{"compound": "monoclinic BaCuO6Se2", "space_group": "C2/c", "method": "r²SCAN and HSE06", "max. polar LO freq. [cm-1]": 846}
{"compound": "tetragonal Ba2CuHgO4", "space_group": "P4/mmm", "method": "r²SCAN and HSE06", "ε(0)": 10.9}
{"compound": "orthorhombic F2HMn2O3P", "space_group": "Pnma", "system": "at T = 600 K", "method": "r²SCAN+U", "size of cubic forces relative to harmonic forces in per cent for classical thermal motion": 23, "four-phonon share of heat-carrying phonon scattering in per cent": 16, "percentage of κ_lat carried by phonon coherences": 34}
{"compound": "monoclinic CaGe2NbO7", "space_group": "C2", "system": "at T = 300 K", "method": "r2SCAN", "median MFP of heat-carrying phonons [nm]": 2.4, "median group velocity v_g of the heat carriers [km/s]": 2.6, "median heat-carrier lifetime [ps]": 1.0}
{"compound": "triclinic Na6P4O10·4H2O", "space_group": "P-1", "method": "r2SCAN", "position of the strongest infrared absorption band [cm-1]": 3584, "intensity of the strongest infrared line [km/mol]": 3836, "total integrated IR intensity [km/mol]": 20766, "max. polar LO freq. [cm-1]": 3615}
{"compound": "orthorhombic Mg2O5W", "space_group": "Cmcm", "method": "r2SCAN", "remark": "without LO-TO splitting", "highest optical phonon frequency at Γ [cm-1]": 889}
{"compound": "GaAl2N3", "space_group": "Cm", "system": "electrons", "method": "r²SCAN + SOC", "highest power factor normalised by the relaxation time at 300 K [×10¹⁰ W/(m K² s)]": 2.2, "highest power factor normalised by the relaxation time at 600 K [×10¹⁰ W/(m K² s)]": 5.9, "highest power factor normalised by the relaxation time at 900 K [×10¹⁰ W/(m K² s)]": 11}
{"compound": "Ca3GaP3", "space_group": "Cmce", "method": "r2SCAN", "phonon contribution to the Helmholtz free energy (T = 50 K) [meV/atom]": 36, "phonon contribution to the Helmholtz free energy (T = 100 K) [meV/atom]": 33, "phonon contribution to the Helmholtz free energy (T = 200 K) [meV/atom]": 18, "phonon contribution to the Helmholtz free energy (T = 298 K) [meV/atom]": -8, "phonon contribution to the Helmholtz free energy (T = 600 K) [meV/atom]": -130, "phonon contribution to the Helmholtz free energy (T = 1000 K) [meV/atom]": -351}
{"compound": "Ca5As4", "space_group": "Cmce", "system": "at 300 K", "method": "r²SCAN+rVV10", "phonon thermal conductivity along the a axis [W m⁻¹ K⁻¹]": 1.9, "κ_lat (b axis) [W m⁻¹ K⁻¹]": 1.7, "κ_ph ∥ c [W m⁻¹ K⁻¹]": 2.1}
{"compound": "monoclinic AsCd2Sb3Sn2", "space_group": "C2", "method": "HSE06 + SOC", "intrinsic Seebeck coefficient along the direction of highest electrical conductivity at 300 K [uV/K]": -84, "intrinsic Seebeck coefficient along the direction of highest electrical conductivity at 600 K [uV/K]": -68, "intrinsic Seebeck coefficient along the direction of highest electrical conductivity at 900 K [uV/K]": -61, "zero-doping Seebeck coefficient at 300 K in the second most conductive principal direction [uV/K]": -97, "zero-doping Seebeck coefficient at 600 K in the second most conductive principal direction [uV/K]": -75, "zero-doping Seebeck coefficient at 900 K in the second most conductive principal direction [uV/K]": -73}
{"compound": "γ0-Li2MgO4Si", "system": "n-type conduction", "method": "HSE06 + SOC", "highest power factor normalised by the relaxation time at 300 K [×10¹⁰ W/(m K² s)]": 3.0, "highest power factor normalised by the relaxation time at 600 K [×10¹⁰ W/(m K² s)]": 8.2, "highest power factor normalised by the relaxation time at 900 K [×10¹⁰ W/(m K² s)]": 15}
{"compound": "orthorhombic Ag2O3", "space_group": "Fdd2", "system": "at T = 300 K", "method": "r2SCAN", "phonon thermal conductivity along the a axis [W m⁻¹ K⁻¹]": 34, "κ_lat (b axis) [W m⁻¹ K⁻¹]": 24, "κ_ph ∥ c [W m⁻¹ K⁻¹]": 13}